compound	symmetry	theory	result
xenotime yttrium orthophosphate	-	r²SCAN	n(Y 4d) per atom summed over filled states 1.1; Y 4d-band center vs. VBM (occupied states) -3.34 eV; n(P 3p) per atom summed over filled states 1.0; P 3p-band center vs. VBM (occupied states) -5.04 eV; n(O 2p) per atom summed over filled states 5.0; O 2p-band center vs. VBM (occupied states) -2.60 eV
orthorhombic BaSr2Ga4 intermetallic	Immm	r²SCAN	n(Ba 5p) per atom summed over filled states 6.0; barium 5p band centre (filled states only, Fermi level at zero) -13.44 eV; n(Ga 4s) per atom summed over filled states 1.3; gallium 4s band centre (filled states only, Fermi level at zero) -5.94 eV; n(Ga 4p) per atom summed over filled states 2.7; gallium 4p band centre (filled states only, Fermi level at zero) -1.65 eV
tetragonal BaRh2In2 intermetallic	I4/mmm	r²SCAN	n(Ba 5p) per atom summed over filled states 5.9; barium 5p band centre (filled states only, Fermi level at zero) -13.66 eV; n(Rh 4d) per atom summed over filled states 8.6; rhodium 4d band centre (filled states only, Fermi level at zero) -1.99 eV; n(In 5s) per atom summed over filled states 1.3; indium 5s band centre (filled states only, Fermi level at zero) -5.93 eV
hexagonal HfMn6GaSn5 intermetallic	P-6m2	r²SCAN	n(Ga 4p) per atom summed over filled states 2.6; gallium 4p band centre (filled states only, Fermi level at zero) -3.12 eV; n(Sn 5s) per atom summed over filled states 1.5; tin 5s band centre (filled states only, Fermi level at zero) -7.65 eV; n(Sn 5p) per atom summed over filled states 3.0; tin 5p band centre (filled states only, Fermi level at zero) -3.40 eV
monoclinic ScRbGeSe3	P21/m	r2SCAN+rVV10	n(Se 4p) per atom summed over filled states 4.7; Se 4p-band center vs. VBM (occupied states) -2.56 eV
Sr3Cu3(PO4)4	P21/c	r2SCAN+U	n(Cu 3d) per atom summed over filled states 9.2; Cu 3d-band center vs. VBM (occupied states) -3.35 eV; n(P 3p) per atom summed over filled states 1.0; P 3p-band center vs. VBM (occupied states) -5.09 eV; n(O 2p) per atom summed over filled states 5.1; O 2p-band center vs. VBM (occupied states) -2.93 eV
triclinic C21H12ClN3O	P-1	r2SCAN+rVV10	n(C 2p) per atom summed over filled states 2.6; C 2p-band center vs. VBM (occupied states) -5.11 eV; n(H 1s) per atom summed over filled states 0.7; H 1s-band center vs. VBM (occupied states) -6.07 eV; n(O 2p) per atom summed over filled states 4.0; O 2p-band center vs. VBM (occupied states) -5.33 eV
tetragonal protactinium cobalt phosphide (PaCo3P)	I4mm	r²SCAN	n(P 3p) per atom summed over filled states 3.4; phosphorus 3p band centre (filled states only, Fermi level at zero) -5.03 eV
tetragonal ScGa2Sn intermetallic	P4/mmm	r²SCAN	n(Sn 5s) per atom summed over filled states 1.3; tin 5s band centre (filled states only, Fermi level at zero) -7.62 eV; n(Sn 5p) per atom summed over filled states 2.6; tin 5p band centre (filled states only, Fermi level at zero) -3.83 eV
monoclinic lanthanum palladium arsenide (La3Pd7As4)	C2/m	r²SCAN	n(As 4s) per atom summed over filled states 1.5; arsenic 4s band centre (filled states only, Fermi level at zero) -11.39 eV; n(As 4p) per atom summed over filled states 3.6; arsenic 4p band centre (filled states only, Fermi level at zero) -3.42 eV
monoclinic Cu2Au7Al2 intermetallic	C2/m	r²SCAN	n(Cu 3d) per atom summed over filled states 9.8; copper 3d band centre (filled states only, Fermi level at zero) -2.84 eV; n(Au 5d) per atom summed over filled states 9.7; gold 5d band centre (filled states only, Fermi level at zero) -4.86 eV; n(Al 3p) per atom summed over filled states 2.6; aluminum 3p band centre (filled states only, Fermi level at zero) -4.58 eV
cubic magnesium nickel germanide (Mg3Ni2Ge)	Fd-3m	r²SCAN	n(Ni 3d) per atom summed over filled states 9.0; nickel 3d band centre (filled states only, Fermi level at zero) -1.88 eV; n(Ge 4s) per atom summed over filled states 1.6; germanium 4s band centre (filled states only, Fermi level at zero) -9.41 eV; n(Ge 4p) per atom summed over filled states 3.7; germanium 4p band centre (filled states only, Fermi level at zero) -4.08 eV